{"compound": "Mo2VN3", "space_group": "Pmn21", "method": "PET-OMat-S (machine-learned potential)", "Hill-averaged shear modulus G_H [GPa]": 182.1, "Hill-averaged Young's modulus [GPa]": 467.2}
{"compound": "zinc blende gallium mononitride", "system": "uniaxial strain ∥ [001]: +2.25%", "method": "r²SCAN+D3(BJ)", "effective mass of electrons [m_e]": 0.17, "experimental value": "unstrained GaN (zincblende, F-43m): electron mass = 0.15 m_e"}
{"compound": "Sn3GeSe4", "space_group": "Pm", "system": "+0.5% biaxial strain in the (001) plane", "method": "optB88-vdW", "hole effective mass m_h* harmonically averaged over directions [m_e]": 0.411, "ΔE vs. the undeformed cell [meV per atom]": 0.352, "mean in-plane normal stress in the tension-positive convention [GPa]": 0.384}
{"compound": "WSiC2", "space_group": "No. 156", "system": "-1.2% isotropic strain within the (0001) plane", "method": "r²SCAN", "electronic DOS g(E_F) [states/eV per atom]": 0.272, "average v_F [10⁵ m/s]": 4.688}